When a neutral Ga-on-P antisite (next to 4 In) in In3Ga2P2Sb3 [Cm] (30-atom supercell) is calculated with DFT (r2SCAN) (remark: doubtful: the moment doesn't fit the electron count, so bands are partly filled on this k-mesh), the theoretical E_LUMO − E_HOMO is 0.000 eV.

We ran HSE06+D3(BJ) on a Pb atom occupying a Sn lattice site (next to 6 Se) in HfSnS2Se2 [P3m1] (on 1 of 8 sublattice sites) and found that its theoretical E_LUMO − E_HOMO is 0.484 eV.

When HfVBr6 [P-31m] is calculated with DFT (LDA) (remark: doubtful: the moment doesn't fit the electron count, so bands are partly filled on this k-mesh), the theoretical E_LUMO − E_HOMO is 0.000 eV.

We ran hybrid DFT (HSE06) on Sr4RuGaO8 [Cmmm] (remark: not the ground state) and found that its theoretical E_LUMO − E_HOMO is 2.251 eV and its maximum site-projected spin moment is 1.794 Bohr magnetons.

When Hf2TiPd4As4 [P1] is calculated with DFT-PBEsol, the theoretical E_LUMO − E_HOMO is 0.000 eV.

We ran hybrid DFT (HSE06) on a neutral Sn monovacancy (next to 3 Mg and 6 Yb) in YbMgSn [P31m] (27-atom supercell) (remark: 4f levels left out) and found that its theoretical E_LUMO − E_HOMO is 0.000 eV.

We ran r2SCAN0 on Si substituting for Al in CsAlSe2 [Ama2] (1 in 8) and found that its theoretical E_LUMO − E_HOMO is 2.178 eV, its total spin magnetic moment of the cell is 1 Bohr magnetons and its maximum site-projected spin moment is 0.201 Bohr magnetons.

We ran hybrid DFT (HSE06) on a Pb atom occupying an Al lattice site (site 3 of 3) in ZnAl6SnN8 [P-42m] (on 1 of 12 sublattice sites) and found that its theoretical E_LUMO − E_HOMO is 0.000 eV.